Calculated properties

| compound | case | theory | remark | result |
|---|---|---|---|---|
| protolytic equilibrium [Pb(C₆H₄O₂)(H₂O)₂] ⇌ H⁺ + [Pb(C₆H₄O₂)(OH)]⁻ + H₂O in aqueous medium | ligand, in any protonation state: catecholate | ωB97M-V/C-PCM//B3LYP-D4 with no outer waters and a literature proton hydration energy | the same calculation in ωB97M-V/SMD missed its lab check | acid ionization constant (pK_a) at 25 °C 9.7 |
| H⁺ release from [Cr(C₂H₇O₇P₂)(H₂O)₅]²⁺ yielding [Cr(C₂H₆O₇P₂)(H₂O)₄]⁺ + H₂O in water | ligand, in any protonation state: 1-hydroxyethane-1,1-diphosphonate | ωB97M-V/C-PCM//B3LYP-D4 with no outer waters and a literature proton hydration energy | the same calculation in ωB97M-V/SMD missed its lab check | acid ionization constant (pK_a) at 25 °C -12.6 |
| H⁺ release from [Cd(C₂H₈N₂)(H₂O)₄]²⁺ yielding [Cd(C₂H₈N₂)(OH)(H₂O)₂]⁺ + H₂O in water | ligand, in any protonation state: ethylenediamine | DLPNO-CCSD(T)/CBS//B3LYP-D4 plus ωB97M-V/SMD solvation with no outer waters and a literature proton hydration energy | the same calculation in ωB97M-V/SMD missed its lab check; the method's mean absolute error on like measurements is 4.4 log units | acid ionization constant (pK_a) at 25 °C 9.8 |
| the aqueous equilibrium [Au(C2H8NO)(OH)(H2O)2]³⁺ ⇌ [Au(C2H6NO)(H2O)2]²⁺ + H2O + H⁺ | ligand, in any protonation state: ethanolamine | r²SCAN-D4/SMD//B3LYP-D4 with no outer waters and a literature proton hydration energy | the same calculation in ωB97M-V/SMD missed its lab check; the method's mean absolute error on like measurements is 4.0 log units; a structure keeps a stray imaginary mode | acid ionization constant (pK_a) at 25 °C -12.5 |
| the aqueous equilibrium [Ta(H3SiO4)2(OH)3(H2O)] ⇌ [Ta(H3SiO4)2(OH)4]⁻ + H⁺ | ligand, in any protonation state: silicate | ωB97M-V/SMD//B3LYP-D4 with 12 explicit outer waters | this method missed its lab check; the method's mean absolute error on like measurements is 1.6 log units | acid ionization constant (pK_a) at 25 °C 1.8; Δ_rG⦵(25 °C) 10.0 kJ/mol |
| acid dissociation [AsO₂(C₂H₃O₂)(OH)]⁻ ⇌ [AsO₃(C₂H₃O₂)]²⁻ + H⁺ in aqueous solution | ligand, in any protonation state: acetate | ωB97M-V/SMD//B3LYP-D4 with 12 explicit outer waters plus a DLPNO-CCSD(T) correction found without them | the same calculation in ωB97M-V/SMD missed its lab check; the method's mean absolute error on like measurements is 1.9 log units; a species may have a lower form | acid ionization constant (pK_a) at 25 °C 8.7 |
| the aqueous equilibrium [Zr(C4H3O6)(OH)(H2O)4] ⇌ [Zr(C4H3O6)(OH)2(H2O)2]⁻ + H2O + H⁺ | ligand, in any protonation state: L-tartrate | ωB97M-V/SMD//B3LYP-D4 with 12 explicit outer waters | this method missed its lab check; the method's mean absolute error on like measurements is 1.6 log units | acid ionization constant (pK_a) at 25 °C 4.2; Δ_rG⦵(25 °C) 24.0 kJ/mol |
| protolytic equilibrium [Sn(C₂O₄)(H₂O)₂] ⇌ H⁺ + [Sn(C₂O₄)(OH)]⁻ + H₂O in aqueous medium | ligand, in any protonation state: oxalate | ωB97M-V/SMD//B3LYP-D4 with no outer waters and a literature proton hydration energy | this method missed its lab check; the method's mean absolute error on like measurements is 4.1 log units | acid ionization constant (pK_a) at 25 °C 2.0; Δ_rG⦵(25 °C) 11.2 kJ/mol |
| the aqueous equilibrium [Fe(NO3)(H2O)5]⁺ ⇌ [Fe(NO3)(OH)(H2O)4] + H⁺ | ligand, in any protonation state: nitrate | ωB97M-V/SMD//B3LYP-D4 with 12 explicit outer waters | this method missed its lab check; the method's mean absolute error on like measurements is 1.6 log units | acid ionization constant (pK_a) at 25 °C 5.8; Δ_rG⦵(25 °C) 33.1 kJ/mol |
| aqueous ionization of [Y(C₂O₄)(H₂O)₇]⁺ to [Y(C₂O₄)(OH)(H₂O)₅] and H⁺ accompanied by H₂O loss | ligand, in any protonation state: oxalate | PBE0-D3(BJ)/SMD//B3LYP-D4 with 12 explicit outer waters | the same calculation in ωB97M-V/SMD missed its lab check; the method's mean absolute error on like measurements is 2.2 log units | acid ionization constant (pK_a) at 25 °C 3.6 |
| the aqueous equilibrium [Ba(C6H5O2)(H2O)8]⁺ ⇌ [Ba(C6H4O2)(H2O)6] + 2 H2O + H⁺ | ligand, in any protonation state: catecholate | PBE0-D3(BJ)/SMD//B3LYP-D4 with 12 explicit outer waters | the same calculation in ωB97M-V/SMD missed its lab check; the method's mean absolute error on like measurements is 2.2 log units | acid ionization constant (pK_a) at 25 °C 9.3 |
| reaction [Au(C₃H₄N₂)(H₂O)₃]³⁺ ⇌ [Au(C₃H₄N₂)(OH)(H₂O)₂]²⁺ + H⁺ in aqueous solution | ligand, in any protonation state: imidazole | ωB97M-V/C-PCM//B3LYP-D4 with no outer waters and a literature proton hydration energy | the same calculation in ωB97M-V/SMD missed its lab check | acid ionization constant (pK_a) at 25 °C -26.7 |
| reaction [Ru(C₁₀H₁₃N₂O₈)(H₂O)](aq) ⇌ [Ru(C₁₀H₁₂N₂O₈)(H₂O)]⁻(aq) + H⁺(aq) | ligand, in any protonation state: ethylenediaminetetraacetate | ωB97M-V/SMD//B3LYP-D4 with 12 explicit outer waters | this method missed its lab check; the method's mean absolute error on like measurements is 1.6 log units; a structure keeps a stray imaginary mode | acid ionization constant (pK_a) at 25 °C 1.1; Δ_rG⦵(25 °C) 6.5 kJ/mol |
| reaction [Au(C₃H₃O₄)(H₂O)](aq) ⇌ [Au(C₃H₃O₄)(OH)]⁻(aq) + H⁺(aq) | ligand, in any protonation state: malonate | PBE0-D3(BJ)/SMD//B3LYP-D4 with 12 explicit outer waters | the same calculation in ωB97M-V/SMD missed its lab check; the method's mean absolute error on like measurements is 2.2 log units | acid ionization constant (pK_a) at 25 °C 4.9 |
| reaction [Sn(H₃SiO₄)(OH)₃(H₂O)₂](aq) ⇌ [Sn(H₃SiO₄)(OH)₄(H₂O)]⁻(aq) + H⁺(aq) | ligand, in any protonation state: silicate | ωB97M-V/SMD//B3LYP-D4 with no outer waters and a literature proton hydration energy | this method missed its lab check; the method's mean absolute error on like measurements is 4.1 log units | acid ionization constant (pK_a) at 25 °C 2.2; Δ_rG⦵(25 °C) 12.7 kJ/mol |
| aqueous-phase process [Ru(C₂H₇NO)(H₂O)₄]²⁺ + H₂O → [Ru(C₂H₇NO)(OH)(H₂O)₄]⁺ + H⁺ | ligand, in any protonation state: ethanolamine | ωB97M-V/SMD//B3LYP-D4 with 12 explicit outer waters | this method missed its lab check; the method's mean absolute error on like measurements is 1.6 log units | acid ionization constant (pK_a) at 25 °C 10.6; Δ_rG⦵(25 °C) 60.3 kJ/mol |
| aqueous ionization of [Hg(CH₃N₅)(OH)(H₂O)₂]⁺ to [Hg(CH₂N₅)(OH)(H₂O)] and H⁺ accompanied by H₂O loss | ligand, in any protonation state: 5-aminotetrazolate | LC-ωPBE-D3(BJ)/SMD//B3LYP-D4 with no outer waters and a literature proton hydration energy | the same calculation in ωB97M-V/SMD missed its lab check; the method's mean absolute error on like measurements is 4.1 log units | acid ionization constant (pK_a) at 25 °C 2.1 |
| the aqueous equilibrium [Ba(HO2)(H2O)8]⁺ ⇌ [Ba(HO2)(OH)(H2O)6] + H2O + H⁺ | ligand, in any protonation state: peroxide | LC-ωPBE-D3(BJ)/SMD//B3LYP-D4 with no outer waters and a literature proton hydration energy | the same calculation in ωB97M-V/SMD missed its lab check; the method's mean absolute error on like measurements is 4.1 log units | acid ionization constant (pK_a) at 25 °C 18.7 |
| H⁺ release from [Sn(NH₂OH)(H₂O)₄]²⁺ yielding [Sn(NH₂OH)(OH)(H₂O)₂]⁺ + H₂O in water | ligand, in any protonation state: hydroxylamine | LC-ωPBE-D3(BJ)/SMD//B3LYP-D4 with no outer waters and a literature proton hydration energy | the same calculation in ωB97M-V/SMD missed its lab check; the method's mean absolute error on like measurements is 4.1 log units | acid ionization constant (pK_a) at 25 °C -0.4 |
| acid dissociation [ScF₂(H₂O)₄]⁺ ⇌ [ScF₂(OH)(H₂O)₃] + H⁺ in water | - | ωB97M-V/C-PCM//B3LYP-D4 with no outer waters and a literature proton hydration energy | the same calculation in ωB97M-V/SMD missed its lab check | acid ionization constant (pK_a) at 25 °C 2.5 |
| the aqueous equilibrium [B(C2O4)(OH)(H2O)] ⇌ [B(C2O4)(OH)2]⁻ + H⁺ | ligand, in any protonation state: oxalate | DLPNO-CCSD(T)/CBS//B3LYP-D4 plus ωB97M-V/SMD solvation with no outer waters and a literature proton hydration energy | the same calculation in ωB97M-V/SMD missed its lab check; the method's mean absolute error on like measurements is 4.4 log units | acid ionization constant (pK_a) at 25 °C -5.2 |
| the aqueous equilibrium [Sr(NH2OH)(H2O)7]²⁺ ⇌ [Sr(NH2OH)(OH)(H2O)6]⁺ + H⁺ | ligand, in any protonation state: hydroxylamine | PBE0-D3(BJ)/SMD//B3LYP-D4 with 12 explicit outer waters | the same calculation in ωB97M-V/SMD missed its lab check; the method's mean absolute error on like measurements is 2.2 log units | acid ionization constant (pK_a) at 25 °C 11.8 |
| the aqueous equilibrium [Ru(C3H3O4)(H2O)4]⁺ ⇌ [Ru(C3H2O4)(H2O)4] + H⁺ | ligand, in any protonation state: malonate | ωB97M-V/SMD//B3LYP-D4 with no outer waters and a literature proton hydration energy | this method missed its lab check; the method's mean absolute error on like measurements is 4.1 log units | acid ionization constant (pK_a) at 25 °C -0.2; Δ_rG⦵(25 °C) -1.1 kJ/mol |
| reaction [WOCl(OH)₂(H₂O)₂](aq) ⇌ [WOCl(OH)₃(H₂O)]⁻(aq) + H⁺(aq) | - | PBE0-D3(BJ)/SMD//B3LYP-D4 with 12 explicit outer waters | the same calculation in ωB97M-V/SMD missed its lab check; the method's mean absolute error on like measurements is 2.2 log units | acid ionization constant (pK_a) at 25 °C 2.8 |
| solution equilibrium [Pb(C₂HO₄)(H₂O)₂]^+ + H₂O <=> [Pb(C₂O₄)(H₂O)₃] + H^+ (water as solvent) | ligand, in any protonation state: oxalate | r²SCAN-D4/SMD//B3LYP-D4 with 12 explicit outer waters | the same calculation in ωB97M-V/SMD missed its lab check; the method's mean absolute error on like measurements is 2.6 log units | acid ionization constant (pK_a) at 25 °C -1.8 |